Calculated properties

[transition-state theory on rev-vdW-DF2//r2SCAN+rVV10] otherwise clean Si(001)-2×1, with its top layer of Ge, reaction CH2CH(CH3)2* → H* + CH2C(CH3)2(g) (β-hydride elimination; the group's β H atom goes to a surface Ge atom that is two bonds from its site) at the two atoms of one dimer (Ge-CH2CH(CH3)2 and Ge-H), 2.36 nm² cell (remark: not checked against measurements; a state with two lone dangling bonds may have a lower, spin-polarized form; the products lie above the transition state): log10 of the rate constant of crossing the barrier in s⁻¹ (400 °C) = 4.5, log10 of the rate constant of crossing the barrier in s⁻¹ (600 °C) = 6.5, log10 of the rate constant of crossing the barrier in s⁻¹ (800 °C) = 7.9, log10 of the rate constant of crossing the barrier in s⁻¹ (1000 °C) = 8.8
[r2SCAN+rVV10] clean (110) surface of molybdenum, band of the C-H stretch of CH3 bonded to three Mo (the highest in wavenumber of 3 such; one mode per cell) at the reacting site after the step InMe3 → InMe2* + Me*, cell area 1.1 nm² (remark: such values missed their lab check in r2SCAN+rVV10; the product may have lower forms): harmonic wavenumber = 2896 cm-1, anharmonic wavenumber (Morse estimate) = 2753 cm-1, harmonic wavenumber with D in place of H = 2130 cm-1
[GGA-PBEsol] O diffusion along the coherent interface of W(001) with TiN(001), matched at 1:1 surface cells, rotated by 0°, TiN strained by 5.9% and 5.9% (remark: the same calculation in r2SCAN missed its lab check; an idealized interface): energy of the substitutional O above the most stable state of O there = 1.45 eV, energy of the interstitial O above the most stable state of O there = 0.00 eV
[DLPNO-CCSD(T)/CBS//B3LYP-D4 plus ωB97M-V/SMD solvation] wet-etch reaction in which liquid water breaks the Si-Si bond of silicon modeled as a Si(SiH3)(OH)2-SiH3 cluster, extra explicit H2O: 2, medium: pure water, mechanism: direct with no adduct (remark: this method missed its lab check; the change with temperature is unreliable; a lower path may exist): log10 of the Eyring rate per bond in s⁻¹ (80 °C, in pure water) = -5.0, log10 of the Eyring rate per bond in s⁻¹ (160 °C, in pure water) = -3.1
[DFT-LDA] bilayer of GaSe-type GaInS2 (S-Ga-In-S from the bottom) on SnSe2 in AbC CbbC stacking, stacking sequence read from the bottom up, capital letters denote anions, lattice-matched by strain (remark: not checked against measurements): energy relative to AbC AccA stacking = 63.06 meV per unit cell, interlayer spacing between the facing atomic planes = 3.666 Å, electrostatic potential step (vacuum above minus below) = -240.0 mV
[r2SCAN+rVV10] HfSiO4 with an amorphous structure, reaction Si-O + CH3OH → Si-OCH3 + H-O of one molecule with one Si-O bond, single reaction site picked for a low TS: breaking bond 1.6 Å, first shell of attacked Si 4 O, first shell of leaving O 2 Si, angle at leaving atom 130° (remark: this method missed its lab check on reaction energies; a learned potential made the glass; the search is unsure in glasses with a metal; the molecule splits at another bond first; the attacked bond doesn't fully break): free energy of reaction (each gas at 1 bar, 25 °C) = -0.15 eV, free energy of reaction (each gas at 1 bar, 400 °C) = 0.58 eV, free energy of reaction (each gas at 1 bar, 900 °C) = 1.51 eV
[rev-vdW-DF2] HCOOH adsorbed on Ir(211) with a precoverage of 9.1 CO nm⁻², surface cell area 1.09 nm²: shortest bond from adsorbate O to surface Ir = 2.25 Å, longest O-C bond length within the adsorbate = 1.30 Å, C-H bond length within the adsorbate = 1.10 Å, O-H bond length within the adsorbate = 0.99 Å
[PBEsol on r2SCAN geometries] Al1 Os1 (Pm-3m), vacancy-mediated migration of Pt, Al-substitutional, in a pair with V_Al, rich limits at Δμi = 0 or zero vacancy formation energy, whichever is reached first, without other compounds (remark: the same calculation in r2SCAN missed its lab check; a lower, disordered structure isn't counted; an upper bound; diffusion in real samples may be far faster): activation energy of diffusion with equilibrium vacancies (Os-rich) = 5.94 eV, activation energy of diffusion with equilibrium vacancies (Al-rich) = 6.65 eV
[r2SCAN+rVV10] single Pb atom on freestanding GaSe monolayer with one Se vacancy in the top Se layer, as adsorbed, incident from above, supercell with 63 atoms in the sheet: highest filled level relative to the vacuum (on the atom's side) = -5.29 eV, lowest empty level relative to the vacuum (on the atom's side) = -4.49 eV
[r2SCAN on r2SCAN+rVV10 geometries] (101) face of alpha-cristobalite SiO2 carrying 4.9 hydroxyls per square nanometre as single silanols, adsorbed product of the step O-H* + Mn(MeCp)(CO)3 → O-Mn(CO)3* + MeCpH, at a coverage of 0.61/nm² (remark: the product may have lower forms): shift of the vacuum level by the adsorbate (relative to the adsorbate-free surface) = 0.08 eV
[PBEsol on HSE06 geometries] wurtzite GaN (P63mc), Li–Li defect pair (Li_Ga–Li_i), charge +1, spin 1, about Cs symmetry, nucleus: Ga with 4 N at 1.92 to 1.94 Å, 1.94 Å from the atom with the most spin, mean of 2 alike (remark: the isotropic part lacks core polarization): isotropic ⁶⁹Ga hyperfine coupling a = -35.3 MHz, axial ⁶⁹Ga hyperfine coupling b (A∥ = a + 2b) = 1.07 MHz
[RPBE] Si2 Ti1 (P6222), C40, [01-10](0001) shear, all other σij = 0 (remark: not checked against measurements): engineering shear strain at the peak stress = 24 %
[r2SCAN meta-GGA] Ir1 Si1 (Pnma), structure type MnP, lattice parameters b < a < c, [100] tensile test under uniaxial stress conditions: volume change (at 1% tensile strain) = 0.3 %, volume change (at 2.5% tensile strain) = 0.9 %, volume change (at 3.8% tensile strain) = 1.3 %, volume change (at 4.4% tensile strain) = 1.5 %, volume change (at 5% tensile strain) = 1.7 %, volume change (at 5.6% tensile strain) = 1.9 %
[r2SCAN meta-GGA] ZrSi2 (Cmcm), Cu migration by the vacancy mechanism, on Zr's site, paired with a vacancy of Zr, axes c < a < b, rich limits set by the pure elements or spontaneous vacancies, ignoring other compounds (remark: this method missed its lab check; diffusion in real samples may be far faster): activation energy of diffusion with equilibrium vacancies (Zr-rich) = 6.43 eV, activation energy of diffusion with equilibrium vacancies (Si-rich) = 4.84 eV
[r2SCAN+rVV10] reconstructed hydroxylated hexagonal La2O3(0001) with OH groups after adsorption of 5.0 HF/nm², 1.20 nm² surface cell (remark: a rebuilt layer, which a real surface needn't reach): shift of the vacuum level from the unmodified surface (against the potential deep in the slab) = 0.86 eV
[HSE06 hybrid DFT] cubic BAs (F-43m), Zn on B's site, in its lowest form at each charge (remark: a charge isn't stable at this strain; not checked against measurements): change in formation energy at +2% biaxial strain in the (001) plane in the most favourable orientation (charge 0) = -505 meV